DFT results

NbCd₂ (space group P6/mmm, hexagonal) | hybrid DFT (HSE06) (remark: without LO-TO splitting) | top optical phonon: 191 cm-1
SrCaPd2Au8 (space group Imm2) | DFT (LDA) | density of states within about 0.4 eV of the Fermi level: 0.278 states/eV per atom
Ba2LuAsO6 (space group Fm-3m) | MACE-MPA-0 (machine-learned potential) (remark: without LO-TO splitting) | top optical phonon: 681 cm-1
InGa₂TeSSe (space group Cm, monoclinic) | HISS | calculated band gap: 1.74 eV